Computed values

B1 lead monosulfide, Co atom occupying a Pb lattice site by DD-RSH-CAM -> distance from the Co atom to its nearest neighbour, S (charge 0) 2.45 Å, displacement of the Co atom from the lattice site (charge 0) 0.52 Å